| Crystal | Space group | Case | Theory | Result |
|---|---|---|---|---|
| RuTa₄ | #87 | - | LDA | density of states within about 0.2 eV of the Fermi level 0.641 states/eV per atom |
| BaO₁₂Sr₃Zr₄ | #38 | - | SG4 | electron effective mass 0.63 m_e |
| Ga3AlPAs3 | P3m1 | +1% biaxial strain in the (10-10) plane | GW (G0W0 from PBEsol) | computed smallest direct gap 1.530 eV |
| Al₄Ni₅Ta | #123 | - | MACE-MPA-0 (machine-learned potential) | lowest optical phonon at the zone centre (negative if imaginary) 63.75 cm⁻¹ |